rev-vdW-DF2 gives SiH2Cl adsorbed on Si-terminated MnP-type RhSi(011) (axes b < a < c) precovered with 4.4 PF3 per nm² (1.58 nm² of surface per periodic cell) a shortest bond from adsorbate Si to surface Rh of 2.32 Å, a shortest bond from adsorbate Cl to surface Si of 2.38 Å, a longest Si-H bond length within the adsorbate of 1.49 Å and a Si-Cl bond length within the adsorbate of 2.24 Å.
rev-vdW-DF2 gives SiH3SiH2 on F/Rh(111) at an F precoverage of 9.9 atoms/nm² (1.01 nm² of surface per periodic cell) a shortest bond from adsorbate Si to surface Rh of 2.33 Å, a shortest bond from adsorbate H to surface Rh of 1.65 Å, a longest Si-H bond length within the adsorbate of 1.83 Å and a Si-Si bond length within the adsorbate of 2.36 Å.